Computed values

formula	symmetry	case	functional	Te–In interatomic distance (4 closest In neighbours) [angstrom]	k_stretch(Te–In) for the 4 nearest In atoms [eV/Å²]
zinc-blende InP	F-43m	Te on P's site, charge +1	HSE06	2.84	3.9